When N-covered Ir(111) at a coverage of 3.9 N atoms/nm², starting from the clean surface (0.76 nm² surface cell) is calculated with rev-vdW-DF2//r2SCAN+rVV10 (remark: r2SCAN+rVV10 missed its lab check on level shifts), the work function is 5.97 eV and the work function change relative to the unmodified surface is 0.20 eV.

When a Si atom (bonded to 3 C and N) of intact adsorbed SiMe3(NMe2) on clean AlN(10-10) surface (areal coverage of 1.08 per square nanometer) is calculated with r2SCAN+rVV10 (remark: at best metastable, as a reacted form is lower), the shortest Si-C bond distance is 1.86 angstrom, the largest bond length d(Si–C) is 1.88 angstrom, the Si–N bond length is 1.86 angstrom and the Δz above the uppermost heavy atom of the adsorbate-free surface is 3.2 angstrom.

We ran G0W0@PBEsol on r2SCAN+rVV10 geometries on BaSnO3 perovskite (coherently strained (001) film, biaxial ε∥ = -1%, P4/mmm symmetry) (remark: not checked against measurements; functionals give different space groups) and found that its calculated energy band gap is 2.92 eV.

We ran PBE0-D3(BJ)/SMD//B3LYP-D4 on the aqueous oxidation of the Si-Si bond of Si(SiH3)(OH)2-SiH3 (a cluster model of silicon) by H2O2 (3 further explicit waters, etchant at 1 mol/L, multistep oxidation) (remark: this method missed its lab check; in ωB97M-V/SMD it lies below a neighboring minimum, so is no barrier from that side) and found that its ΔG at 25 °C from the separated reactants to the first transition state (Si–O bond formation with hydrogen transfer) is 65.1 kJ/mol.

We ran transition-state theory on rev-vdW-DF2//r2SCAN+rVV10 on the reaction O-[C3H9Si]* + HfCl4 → O-HfCl3* + [C3H9Si]Cl at a full inhibitor layer of (dimethylamino)trimethylsilane (bound by SiMe3(NMe2) + H* → SiC3H9* + C2H7N; 2.8 per nm²) on non-crystalline SiO2 with 4.1 surface OH groups per square nanometer (A = 1.45 nm², P = 10 Pa) (remark: not checked against measurements; one patch of a glass that a learned potential made; the slab has a lower form; with estimated vibrations) and found that its log10 of the rate constant from the adsorbed state in s⁻¹ at 250 °C is -2.7.

We ran rev-vdW-DF2//r2SCAN+rVV10 on SiH4 adsorbed at the bare (010) face of β-Ga2O3 (coverage 0.73 per nm², reacted: split into SiH3 (on O) and H (on Ga), 1 Si-H bond opened) (remark: not checked against measurements; the surface is metastable, as it has a lower form; other products may be lower) and found that its adsorption energy with surface reaction, referenced to the gas-phase molecule (exothermic negative) is -2.13 eV.

We ran r2SCAN+rVV10 on tetragonal P42/nmc ZrO2 with Y and Nb substituting 6.25% and 6.25% of the cations, respectively (zero stress, one Zr28Y2Nb2O64 special quasirandom structure (SQS)) (remark: this method missed its lab check) and found that its one third of the trace of the static dielectric tensor at fixed strain is 43.8, its lowest eigenvalue of the clamped static dielectric tensor is 20.3, its intermediate principal value of the clamped static dielectric tensor is 51.9 and its ε_max^S (static, largest principal value) is 59.1.

When the Si(NHSiH3)2(OH)-OSiH3 + F⁻ reaction in water (Si–O cleavage, silicon oxynitride cluster model) (explicit solvation by 3 further H2O, 1 mol dm⁻³ etchant, by an associative mechanism) is calculated with r2SCAN-D4/SMD//B3LYP-D4 (remark: this method missed its lab check; the change with temperature is unreliable), the lg(k/s⁻¹) per bond from Eyring theory at 80 °C and c(etchant) = 1 mol/L is 2.6.

When SiH3(NMe2) adsorbed on W(110), with half a layer of O in threefold hollows (2×1) (coverage 0.88 per nm², reacted: split into SiC2H8N (on O) and H (on W), 1 Si-H bond opened) is calculated with vdW-DF2 (remark: not checked against measurements; other products may be lower), the adsorption energy with surface reaction, referenced to the gas-phase molecule (exothermic negative) is -1.29 eV.

When Pt(MeCp) adsorbed on Pt(111) is calculated with rev-vdW-DF2, the shortest Pt_ads–Pt_surf distance is 2.58 angstrom, the d_max(Pt-C) within the adsorbate is 2.27 angstrom and the longest C-C bond length in the adsorbate is 1.49 angstrom.

When ScRuGe in P-62m (r2SCAN-relaxed structure) is calculated with r2SCAN + spin-orbit coupling, the average carrier speed at the Fermi level is 4.53 ×10⁵ m/s.

When the reaction Ru(dmbd)(CO)3 → Ru(CO)3* + dmbd* (Ru(dmbd)(CO)3 = tricarbonyl(2,3-dimethylbutadiene)ruthenium) at a full inhibitor layer of trimethoxy(propyl)silane (bound by Si(nPr)(OMe)3 → SiC5H13O2* + CH3O*; 1.7 per nm²), less one molecule per cell, on clean TiN(100) surface (A = 1.78 nm², P = 10 Pa) is calculated with transition-state theory on rev-vdW-DF2//r2SCAN+rVV10 (remark: not checked against measurements; a by-product's leaving isn't counted; an unconfirmed saddle; its electronic state is in doubt; with estimated vibrations), the log10 of the net rate per site in s⁻¹ at 150 °C, ignoring competing reactions is -2.3, the log10 of the net rate per site in s⁻¹ at 250 °C, ignoring competing reactions is -2.5 and the log10 of the net rate per site in s⁻¹ at 350 °C, ignoring competing reactions is -2.7.

We ran transition-state theory on HSE06-D3(BJ)//r2SCAN+rVV10 on the reaction Ru(EtCp)2 → C14H17Ru* + H* (by C-H scission, and then H2O leaves to the gas; Ru(EtCp)2 = bis(ethylcyclopentadienyl)ruthenium) at a full inhibitor layer of acetylacetone (enol) (bound by Hacac + OH* → C5H7O2* + H2O; 2.8 per nm²), less one molecule per cell, on Cu2O(100) with 5.6 bridging OH/nm² (model of native copper oxide) (A = 1.43 nm², P = 10 Pa) (remark: not checked against measurements; with estimated vibrations) and found that its Arrhenius activation energy of the surface reaction starting from the adsorbed state at 250 °C is 1.48 eV, its log10 of the rate constant from the adsorbed state in s⁻¹ at 250 °C is -0.8, its log10 of the rate constant of the reverse reaction in s⁻¹ at 250 °C is 4.7 and its decadic logarithm of the reaction probability per incident molecule at 250 °C is -10.1.

We ran r2SCAN+rVV10 on a Xe atom (bonded to Ti of the surface) of reacted XeF2 (split into Xe (on Ti) and 2 × F (on Ti)) on bare TiSi2 (001) substrate (C54 phase) (areal coverage of 0.64 per square nanometer) (remark: the thin slab distorts; the surface is metastable, as it has a lower form; other products may be lower) and found that its adsorbate–surface Xe–Ti bond length is 3.09 angstrom and its Δz above the uppermost heavy atom of the adsorbate-free surface is 3.0 angstrom.

We ran ωB97M-V//ωB97X-D3(BJ) on gaseous SiMe(NH2)2 (name: diamido(methyl)silicon) and found that its contribution of silicon 3p atomic orbitals to the molecular orbital holding the excess electron in the relaxed anion is 54 %, its contribution of silicon 3s atomic orbitals to the molecular orbital holding the excess electron in the relaxed anion is 23 %, its contribution of hydrogen 1s atomic orbitals to the molecular orbital holding the excess electron in the relaxed anion is 10 %, its proportion of the added electron's orbital lying outside the occupied shells of the free atoms at the optimized anion geometry is 4 % and its √⟨r²⟩ of the excess-electron orbital at the anion's equilibrium structure is 1.9 angstrom.

When the InH2⁺ + NiPr2 + 2e⁻ channel in electron ionization of gas-phase InH2(NiPr2) is calculated with B2GP-PLYP-D3(BJ)//ωB97X-D3(BJ) (remark: not checked against measurements), the 0 K thermochemical limit for the reaction is 9.42 eV.

When bis(cyclopentadienyl)dihydridomolybdenum adsorbed on a full inhibitor layer of aniline (bound by aniline + OH* → C6H6N* + H2O; 4.5 per nm²), less one molecule per cell, on non-crystalline Al2O3 with 7.2 surface OH groups per square nanometer (1.11 nm² supercell) is calculated with transition-state theory on optB88-vdW//r2SCAN+rVV10 (remark: not checked against measurements; one patch of a glass that a learned potential made; the slab has a lower form; with estimated vibrations), the Arrhenius Ea for molecular desorption at 250 °C is 0.71 eV, the log10(k_des/s⁻¹) for molecular desorption at 150 °C is 8.5, the log10(k_des/s⁻¹) for molecular desorption at 250 °C is 10.2 and the log10(k_des/s⁻¹) for molecular desorption at 350 °C is 11.3.

When gaseous Hf(MeCp)(NMe2)3 (name: tris(dimethylamido)(methylcyclopentadienyl)hafnium) is calculated with PBE0-D3(BJ)//ωB97X-D3(BJ) (remark: not checked against measurements), the ionisation energy (vertical) is 6.77 eV and the adiabatic ionization energy (AIE) is 6.50 eV.

We ran r2SCAN+rVV10 on the etch reaction 1/2 In2O3(s) + 3 Htfac(g) → In(tfac)3(g) + 1.5 H2O(g) (tfac = trifluoroacetylacetonate) of bulk In2O3 in Ia-3 and found that its energy change of the overall reaction per etched atom is -0.04 eV.

When the gas-phase dissociative electron attachment e⁻ + Rh(C5Me5)(cod) → Rh(cod) + C5Me5⁻ (cod: 1,5-cyclooctadiene) is calculated with B2GP-PLYP-D3(BJ)//ωB97X-D3(BJ) (remark: not checked against measurements), the 0 K thermochemical limit for the reaction is 3.14 eV.

We ran LAK on r2SCAN geometries on an O atom (bonded to 4 In; 3.42 Å from the defect) at an O vacancy holding two H (charge +2; as one H on metal and a hydroxyl; the missing O was bonded to 3 In; nearest metals In at 1.8 Å, In at 2.5 Å, In at 2.7 Å, Zn at 3.3 Å and In at 3.5 Å) in amorphous phase of In-Ga-Zn-O with 3:1:1 cation stoichiometry (remark: such values missed their lab check; a learned potential made the glass) and found that its oxygen-17 quadrupolar coupling C_Q is -2.45 MHz.

We ran DFT (r2SCAN) on a complex of a nitrogen substitutional and the oxygen interstitial (N_{Si}–O_{i}) in Si (charge 0, C1 symmetry, atom: the defect's N, with 3 Si as neighbours) and found that its Einstein frequency along the stiffest axis (all other atoms fixed) is 692 cm^-1, its Einstein wavenumber along the intermediate principal axis (all other atoms fixed) is 605 cm^-1 and its Einstein wavenumber along the softest principal axis (all other atoms fixed) is 327 cm^-1.

When COOH* → COH* + O* on Mo(110) is calculated with harmonic transition-state theory on RPBE//rev-vdW-DF2, the log10 k_fwd (s⁻¹) at 200 °C is 9.9, the log10 k_fwd (s⁻¹) at 300 °C is 10.5, the log10 k_fwd (s⁻¹) at 400 °C is 10.9 and the lg(k_rev/s⁻¹) at 300 °C, site-normalised, unit coverages is -3.1.

We ran r2SCAN + T-matrix and Boltzmann transport on substitutional zinc on the gallium site (Zn_{Ga}) in GaN (defect charge -1, conc. 1E20 cm-3, temp. 300 K, relaxation-time approx., w/o free-carrier scattering) (remark: this method missed its lab check on dopants that give free carriers; the defect's scattering is probably a little low) and found that its 50% accumulation frequency of the lattice thermal conductivity is 2.7 THz and its MFP at the 50% point of the phonon thermal conductivity accumulation function is 580 nm.

We ran r2SCAN+rVV10 on initially bare rutile-phase TiO2(110) with O replaced by F (2 F per O) at an areal density of 2.6 O nm⁻² (1.15 nm² surface cell) (remark: sensitive to the slab's thickness) and found that its highest occupied state of the slab's upper half relative to the vacuum level is -8.57 eV and its LUMO level of the upper half of the slab relative to vacuum is -5.96 eV.

We ran ωB97M(2)//PBE0-D3(BJ) on the gas-phase reaction SiH3Cl + NH3 → SiH3(NH2) + HCl and found that its molar enthalpy of reaction, Δ_rH_m, at 298 K is 42.9 kJ/mol.

We ran r2SCAN+rVV10 on a C atom (bonded to 3 H and In, and to Hf of the surface) of intact adsorbed InMe3 on hydroxylated monoclinic HfO2(-111), with 2.3 terminal OH and 2.3 bridging OH per nm² (coverage 0.76 per nm²) and found that its shortest C-H bond distance is 1.09 angstrom, its largest bond length d(C–H) is 1.10 angstrom, its C–In bond length is 2.49 angstrom, its adsorbate–surface C–Hf bond length is 2.41 angstrom and its Δz above the uppermost heavy atom of the adsorbate-free surface is 0.8 angstrom.

When Ruddlesden-Popper Sr3Ti2O7 with 2 Ba for Sr in 2 formula units (lowest arrangement found, stress-free, space group I4/mmm) is calculated with r2SCAN+rVV10 (remark: not checked against measurements), the O weight at the valence band maximum (VBM) is 0.97 and the Ti contribution to the conduction band minimum is 0.95.

When the reaction Hf* + 4 F* + Al(CH3)3(g) → Hf vacancy + HfF3(CH3)(g) + AlF(CH3)2(g) at a top Hf atom (originally bonded to 6 F) on HfF4 (100) (1.52 nm² surface cell) is calculated with HSE06-D3(BJ)//r2SCAN+rVV10 (remark: r2SCAN+rVV10 missed its lab check on which materials etch), the energy change of the overall reaction per etched atom is 3.34 eV.

When an isolated Al adatom on single-layer MoS2 is calculated with rev-vdW-DF2 (remark: the same calculation in r2SCAN+rVV10 missed its lab check on barriers), the hopping barrier along the easiest diffusion direction is 0.186 eV.

When the step in which adsorbed AlH(CH3)2 and adsorbed NiCl2 react to give adsorbed AlH(CH3)2Cl and adsorbed NiCl on Al/Ni-terminated NiAl(110) is calculated with r2SCAN+rVV10//rev-vdW-DF2 (remark: this method puts whole depositions too far uphill), the surface reaction energy ΔE, each adsorbate in its own cell is 0.81 eV.

We ran HSE06 ΔSCF on an O atom (bonded to 4 Zr at 2.04 to 2.79 Å; 0.6 Å into the amorphous ZrO2 from the SiO2/ZrO2 interface nearest the channel's upper face) in a stack of film of ZrO2 on SiO2-covered Si(001) (remark: atoms' shifts narrowly missed their lab check; one small model of the interface; includes this model's interface dipole) and found that its O 1s core-level shift (CLS) from the average BE inside the amorphous SiO2 covering the channel's upper face is -0.99 eV.